| compound | system | functional | remark | soft-mode fraction of the ionic dielectric constant along a | soft-mode fraction of the ionic dielectric tensor component ε_ion,bb | fraction of the c-axis ionic permittivity due to the soft mode |
|---|---|---|---|---|---|---|
| B1 MgO with 8 substitutional Cd on the Mg sublattice per 16-formula-unit supercell | single quasirandom supercell with P1 symmetry at zero stress, pseudocubic axes a, b, c from shortest to longest | LDA | the same calculation in r2SCAN+rVV10 missed its lab check; the gap is narrow, which makes responses unsure | 0.11 | 0.10 | 0.28 |